First-principles data

TaMo2N3 (space group P-3m1), +1.5% biaxial strain in the (10-10) plane, other dimensions held
functional: PBEsol
average DOS within approximately ±0.4 eV of the Fermi level: 0.431 states/eV per atom
strain-induced change in total energy: 12.42 meV atom⁻¹
avg. in-plane stress (+ = tension): 12.74 GPa